Simulation summary

According to r2SCAN, PbCrPuO6 (space group P-31c) has a conduction-band effective mass of 12.00 m0.

At the r2SCAN level, Rb4PbNp3O12 (space group Im-3m) shows a conduction-band effective mass of 3.10 m0.

At the r2SCAN level, Pm2UO6 (space group Immm) shows a conduction-band effective mass of 4.10 m0.

At the r2SCAN level, SrAgAlF6 (space group P-31c) shows a conduction-band effective mass of 0.61 m0.

At the r2SCAN level, SrIr4In2Ge4 (space group I-42m) shows a conduction-band effective mass of 0.94 m0.

At the r2SCAN level, Cu2MnSiSe4 (space group I-42m) shows a conduction-band effective mass of 0.40 m0.

According to r2SCAN+rVV10, Cs2AsTe3 (space group P21/c) has a conduction-band effective mass of 0.80 m0.

At the r2SCAN+rVV10 level, C10H16MoN6 (space group P-1) shows a conduction-band effective mass of 1.90 m0.

At the r2SCAN level, ordered CuTe0.5Se1.5 (space group Cc) shows a conduction-band effective mass of 0.57 m0.

According to r2SCAN, TiSiO4 (space group F-43m) has a conduction-band effective mass of 4.40 m0.

According to r2SCAN+rVV10, YAlSe3 (space group Pm) has a conduction-band effective mass of 0.50 m0.

At the r2SCAN level, YWO4Br (space group C2/m) shows a conduction-band effective mass of 1.50 m0.

According to r2SCAN, Na4ScRh3O8 (space group R-3m) has a conduction-band effective mass of 1.00 m0.

At the r2SCAN+rVV10 level, PbThTe3 (space group P21/m) shows a conduction-band effective mass of 1.20 m0.

At the r2SCAN+rVV10 level, K6BrCl5 (space group C2/m) shows a conduction-band effective mass of 0.44 m0.

According to r2SCAN, beta-Ba2TiO4 has a conduction-band effective mass of 1.20 m0.

According to r2SCAN+rVV10, Na8Sb2Po (space group Immm) has a conduction-band effective mass of 0.12 m0.

At the r2SCAN level, CaIrF5 (space group C2/c) shows a conduction-band effective mass of 1.70 m0.

At the r2SCAN level, RbSc5S8 (space group C2/m) shows a conduction-band effective mass of 1.40 m0.

At the r2SCAN+U level, perovskite YMnO3 shows a conduction-band effective mass of 1.50 m0.

According to r2SCAN+rVV10, KEuPS4 (space group P21/m) has a conduction-band effective mass of 0.92 m0.

At the r2SCAN level, RuSbAs (space group P21/c) shows a conduction-band effective mass of 0.77 m0.

At the r2SCAN+rVV10 level, C12H11ClFeO (space group P21) shows a conduction-band effective mass of 3.50 m0.

At the r2SCAN level, Sr2AgFe2N3 (space group C2/c) shows a conduction-band effective mass of 0.91 m0.